Computed values

## surface-hydroxylated m-ZrO₂(1̄11) (4.5 OH_br/nm²), Cl atom (bonded to Zr of the surface; accepting an H bond from O) of intact adsorbed Si(nPr)Cl3, surface coverage 0.75 nm⁻²
r²SCAN ΔSCF on r²SCAN+rVV10 geometries results
remark: its lab check passed, but had no case like this; partly dissociated, with a bond stretched by over 18%; at best metastable, as a reacted form is lower; a bond of the surface opens
Cl 2p3/2 BE (vs. E_vac of the adsorbate-free surface, one-point calibration to experiment): 203.17 eV

## clean m-HfO₂(1̄11), Cl atom (in Cl5W; bonded to W; Cl-W 2.26 Å; one of 2 alike) of reacted WCl6 (split into Cl5W (on Hf and O) and Cl (on Hf)), surface coverage 0.76 nm⁻²
HSE06 ΔSCF on r²SCAN+rVV10 geometries results
remark: its lab check passed, but had no case like this; other products may be lower; less sure, as electrons probably drifted into a level that the hole pulls down
Cl 2p3/2 BE (vs. E_vac of the adsorbate-free surface, one-point calibration to experiment): 204.66 eV

## clean (101̄0)-oriented AlN surface, Cl atom (in Cl4Si2; bonded to Si; one of 2 alike) of reacted Si2Cl6 (split into Cl4Si2 (on Al and N) and 2 × Cl (on Al)), surface coverage 1.08 nm⁻²
HSE06 ΔSCF on r²SCAN+rVV10 geometries results
remark: its lab check passed, but had no case like this; other products may be lower
Cl 2p3/2 BE (vs. E_vac of the adsorbate-free surface, one-point calibration to experiment): 204.98 eV

## α-cristobalite SiO2(101) with 2.4 OSiMe3 and 2.4 OH per nm², Cl atom (bonded to Ga; one of 3 alike) of intact adsorbed GaCl3, coverage 0.61 per nm²
PBEsol ΔSCF on r²SCAN+rVV10 geometries results
remark: its lab check passed, but had no case like this; one of several forms of this termination
Cl 2p3/2 BE (vs. E_vac of the adsorbate-free surface, one-point calibration to experiment): 204.22 eV